formula  symmetry  system  theory  remark  result
Hf2ZrGa3  Cmmm, no. 65  (001) plane strained biaxially by +0.75%  r²SCAN  without LO-TO splitting  ω_max(Γ) 219 1/cm
Be3ZnSe4  P-43m  at 10 GPa  GGA-PBEsol  without LO-TO splitting  ω_max(Γ) 624 1/cm
Y2ScInN4  P4/mmm, no. 123  -  PET-MAD-S 1.6 (machine-learned potential)  -  bulk modulus 168 GPa
HgIn4Sb4S  R3m  +2% uniaxial strain along [1-100]  r²SCAN  -  E_strain 1.856 meV atom⁻¹; uniaxial stress σ (positive in tension) 0.899 GPa
Sr2CoAuP2  P-6m2  -  GGA-PBEsol  -  ΔH_f -0.8 eV atom⁻¹
CuAl4  R-3m, no. 166  -  HISS  -  calculated E_g 0.0 eV
NH4At  P-43m  -  r²SCAN  -  static k value 8
Hf2CSn  R-3m, no. 166  -  r2SCAN+SOC  -  DOS near E_F (about ±0.2 eV) 0.446 states/eV per atom; average band velocity magnitude at E_F 5.569 10⁵ m/s
BaCaPd2O6  Amm2, no. 38  -  r²SCAN  without LO-TO splitting  ω_max(Γ) 636 1/cm
PbCd3S4  Cm, no. 8  (100) plane strained biaxially by +1%  GGA-PBEsol  without LO-TO splitting  ω_max(Γ) 305 1/cm
SrMgAgAl2  Imm2, no. 44  -  r²SCAN  -  mass per unit volume 3.890 g/cm³; mean nearest-neighbour (NN) spacing 2.822 Å; length of lattice vector a 4.423 Å; b lattice parameter 4.557 Å; cell length c 11.60 Å; average of the 5 shortest interatomic distances from the Ag site 2.722 Å
BaBeSnO4  Cm, no. 8  -  MGGAC  -  hole eff. mass (directional harmonic avg.) 2.745 m₀